optB88-vdW//rev-vdW-DF2 predicts that MoOCl4* → MoOCl3* + Cl* on Mo(321) precovered with 10.8 O/nm² (1.11 nm² surface supercell) (remark: the same calculation in rev-vdW-DF2 missed its lab check on clean surfaces' barriers; the layer rearranges into a higher form than its reference, and a lower one may exist; it may split as it lands; the barrier may be too high, as the path starts above the reactants' lowest state) has an activation energy (E_a) relative to the adsorbed reactant state of 0.89 eV. rev-vdW-DF2 predicts that *CH3CHCH → *CH3CCH + *H over W(110) (remark: this method missed its lab check; the saddle is mainly another motion than the bond's breaking) has an activation energy (E_a) relative to the adsorbed reactant state of 0.05 eV. RPBE//rev-vdW-DF2 gives the decomposition of N2H4* into NH2NH* and H* over Ir(111) with MeCp preadsorbed at 1.9 × 10¹⁴ cm⁻² (1.61 nm² surface supercell) an activation energy (E_a) relative to the adsorbed reactant state of 0.84 eV and a transition-state energy relative to the separately adsorbed products of 0.77 eV. r2SCAN+rVV10//rev-vdW-DF2 predicts that CH3CH(CH3)O ligand detachment from Ti(CH3CH(CH3)O)(NH3)* to give Ti(NH3)* and CH3CH(CH3)O* on the N/Ti termination of TiN(100) (remark: the same calculation in rev-vdW-DF2 missed its lab check; the top lies below the separated reactants or products) has an activation energy (E_a) relative to the adsorbed reactant state of 1.11 eV.